Simulation summary

The band of the rock of CH3 bonded to Si (mixed with the antisymmetric Si-C stretch of CH3 bonded to Si; the 2nd highest in wavenumber of 3 such; 2 modes per cell) at the reacting site after the step SiMe3(NMe2) → SiMe3* + NMe2* on α-quartz SiO2(0001), bare and siloxane-reconstructed (1.4 nm² cell) was studied in rev-vdW-DF2 (remark: not checked against measurements; the product may have lower forms), where its IIR per cell (E ⊥ surface) equals 2.7 km/mol.
The band of the Si-H stretch of SiH bonded to Ge and two Si (one mode per cell) beside the reacting site before the step SiHCl3(g) → SiHCl2* + Cl* (at two bonded surface atoms (bare Ge and bare Ge)) on otherwise hydrogen-terminated Si(110) surface (1.3 nm² cell) was studied in rev-vdW-DF2 (remark: not checked against measurements), where its IIR per cell (E ⊥ surface) equals 10 km/mol.
The band of the rock of NH2 bonded to Si (the higher in wavenumber of 2 such; 2 modes per cell) at the reacting site after the step N-H* + MoCl5 → N-MoCl4* + HCl on β-Si3N4(0001) with 6.0 NH2 and 6.0 NH per nm² (1.5 nm² cell) was studied in r2SCAN+rVV10 (remark: not checked against measurements; other bonds also changed, which the equation doesn't show; the product may have lower forms), where its IIR per cell (E ⊥ surface) equals 32 km/mol.